ωB97M-V/C-PCM//B3LYP-D4 run on hydrolysis of the Cd–Se bond in the CdSe cluster model Cd(OH)(H2O)2-SeH by H2O in aqueous solution, microsolvated by 3 additional waters, hydrolysis in pure water (remark: this method missed its lab check; includes the metal's uptake of water; the metal may hold too few waters) finished: relative Gibbs energy of the pre-reactive complex (25 °C, separated reactants as zero) = -21.0 kJ/mol, free energy change from the separate reactants to the Cd-Se bond-breaking transition state at 25 °C = 43.9 kJ/mol, free energy of the product complex with respect to the isolated reactants at 25 °C = 37.8 kJ/mol
RPBE ΔSCF on r²SCAN+rVV10 geometries run on bare Rh(111) surface, C atom (bonded to 3 H and N; one of 3 alike) of intact adsorbed AlH3(NMe3), surface concentration Γ = 1.01 nm⁻² (remark: not checked against measurements; partly dissociated, with a bond stretched by over 18%; the hole is probably overscreened in this small cell; a charge-transfer final state, so the main line may lie higher) finished: core-level C 1s binding-energy shift (relative to C bonded to 3 H and N in gaseous AlH3(NMe3), after adding the adsorbate-free surface's work function) = 0.38 eV
optB88-vdW//rev-vdW-DF2 run on adsorbed BH3 on Ir(211) with preadsorbed F at 12.8 atoms/nm², in-plane cell area 1.09 nm² (remark: the same calculation in rev-vdW-DF2 missed its lab check on clean surfaces; the layer rearranges into a higher form than its reference, and a lower one may exist) finished: binding energy to the surface (negative if bound) = -1.72 eV
ωB97M-V//ωB97X-D3(BJ) run on reactant complex of the gas-phase abstraction Rh(C2H4)2(acac) + F → Rh(CH3C(O)CHC(CH2)O)(C2H4)2 + HF, doublet; acac: acetylacetonate (remark: not checked against measurements) finished: H_rel (298 K, separated reactants as zero) = -229.0 kJ/mol
HSE06 run on α-alumina (R-3c), H_i–Zr_Al complex, charge -2, spin 1, about C3 symmetry, nucleus: O with 4 Al at 1.84 to 2.00 Å, 3.21 Å from the atom with the most spin, mean of 3 alike finished: ¹⁷O isotropic hyperfine coupling constant = -9.34 MHz, A_dip(¹⁷O) (A∥ = A_iso + 2A_dip) = -0.85 MHz, nuclear quadrupole coupling constant of ¹⁷O = 2.25 MHz, η = 0.44, N↑ − N↓ in the atom's Voronoi cell = 0.026 electrons, local s-channel spin population (PAW-sphere projection) = 0.002 electrons
RPBE ΔSCF on r²SCAN+rVV10 geometries run on bare C54-TiSi2(001), surface Ti atom (bonded to 7 Si, and to 5 C of the adsorbate; 0.4 Å above the adsorbate-free surface's top heavy atom) beside reacted TiCp(NMe2)3 (split into C6H18N3Ti (on Si and Ti) and C5H5 (on Ti)), coverage 0.64 per nm² (remark: its lab check passed, but had no case like this; the thin slab distorts; the surface is metastable, as it has a lower form; other products may be lower) finished: XPS chemical shift of Ti 2p3/2 from the substrate component = 0.84 eV
r²SCAN+rVV10//rev-vdW-DF2 run on Cl loss from adsorbed SiHCl3 to give SiHCl2* and Cl* on the Ni/Si termination of NiSi(111) after preadsorption of 8.6 CO/nm², in-plane cell area 1.16 nm² (remark: the same calculation in rev-vdW-DF2 missed its lab check on clean surfaces' barriers; the surface itself rearranges; the barrier may be too high, as the path starts above the reactants' lowest state; the layer rearranges into a higher form than its reference, and a lower one may exist; further bonds break past the saddle) finished: forward barrier Ea,fwd, referenced to the adsorbed reactant = 2.68 eV
HSE06 run on aluminum nitride, point defect As_N, total spin moment of 1 μB in the +1 charge state and 0 μB in the 0 charge state (remark: from an extrapolated curve; such barriers missed their lab check, and real ones can be far lower) finished: classical hole capture barrier at charge 0 from the configuration coordinate diagram = 0.13 eV